DFT results

Compound, Symmetry, Theory, Modulus of rigidity [GPa], Young's modulus [GPa]
Nb11O13, P4/mmm, r2SCAN meta-GGA, 128, 327
Sc2Bi, P4/nmm, r²SCAN+rVV10, 41.5, 104
Mn3IrH, P-4m2, r2SCAN meta-GGA, 74, 188
LaNbS3, Pnma, r²SCAN+rVV10, 43, 111
Co2B6O9ClF2(NO3), P3, r²SCAN+U+rVV10, 33, 85
KV2NSe2, P4/mmm, r2SCAN meta-GGA, 37, 92
Na2Sr9Ni4O18, P321, r2SCAN meta-GGA, 64, 160
Cu3MgRh2O6, C2/m, r2SCAN meta-GGA, 43, 118